Computed values

Task: estimate the PBEsol result for the (001) Cu2 F5 Li1 surface (Cmcm) (14.6 Å slab).
Answer: γ_surf 0.3 J/m^2

Task: estimate the PET-OMAD-S (machine-learned potential) result for the (010) ordered W0.2Mo0.8 surface (Fmmm) (4.4 Å slab).
Answer: γ_surf 3.0 J/m^2

Q: What does PET-OMat-S (machine-learned potential) give for the (11-20) C1 Si3 surface (P3m1) (6.8 Å slab)?
A: The γ_surf is 0.7 J/m^2.

Task: estimate the r2SCAN result for the (110) face of gallium orthoniobate (GaNbO4) (C2/m) (10.8 Å slab) (remark: doubtful: it includes the strain energy of another functional's geometry).
Answer: γ_surf 0.9 J/m^2

Task: estimate the EAM (force field) result for the (11-20) Mo2 W1 surface (P-3m1) (6.7 Å slab).
Answer: γ_surf 2.3 J/m^2

Q: What does PET-OMAD-S (machine-learned potential) give for the (11-20) ordered InP0.5Sb0.5 surface (R-3m) (8.0 Å slab)?
A: The γ_surf is 0.6 J/m^2.

Q: What does PET-OMat-S (machine-learned potential) give for the (110) β-cristobalite silicon(IV) oxide surface (I-42d) (8.8 Å slab)?
A: The γ_surf is 1.9 J/m^2.
As measured, SiO2 (amorphous) has a mean surface energy of 0.26 J/m² (siloxane (Si-O-Si) surface).

Task: estimate the PBEsol result for the (001) Ba2 Hf1 O4 surface (I4/mmm) (20.3 Å slab) (remark: doubtful: it includes the strain energy of another functional's geometry).
Answer: γ_surf 0.6 J/m^2

Task: estimate the r2SCAN result for the (110) face of gallium monoarsenide (GaAs) (18.3 Å slab) (remark: doubtful: it includes the strain energy of another functional's geometry).
Answer: γ_surf 0.7 J/m^2
In the lab, it shows a surface energy of 0.87 J/m² ((110) face, fracture energy, fracture experiments).

Task: estimate the PBE+D3(BJ) result for the (100) surface of SnSiO4 (P21) (4.6 Å film) (remark: doubtful: it includes the strain energy of another functional's geometry).
Answer: γ_surf 0.5 J/m^2

Task: estimate the PBE result for the (11-20) C1 Ge2 Si3 surface (P3m1) (7.3 Å slab) (remark: doubtful: it includes the strain energy of another functional's geometry).
Answer: γ_surf 0.5 J/m^2

Task: estimate the rev-vdW-DF2 result for the (100) orthorhombic ruthenium ditelluride surface (5.3 Å slab) (remark: doubtful: it includes the strain energy of another functional's geometry).
Answer: γ_surf 1.6 J/m^2

Task: estimate the LDA result for the (10-10) face of aluminium nitride (AlN) (10.8 Å slab) (remark: doubtful: it includes the strain energy of another functional's geometry).
Answer: γ_surf 2.4 J/m^2

Q: What does LDA give for the (11-20) ordered ZnSe0.5Te0.5 surface (R3m) (8.4 Å slab)?
A: The γ_surf is 0.4 J/m^2.

Q: What does PBE give for the (100) C5 Ta4 W1 surface (I4/m) (10.6 Å slab)?
A: The γ_surf is 1.9 J/m^2.

Task: estimate the r²SCAN+D3(BJ)-ATM result for the (010) monoclinic copper germanium sulphide surface (Cc) (5.7 Å slab).
Answer: γ_surf 0.6 J/m^2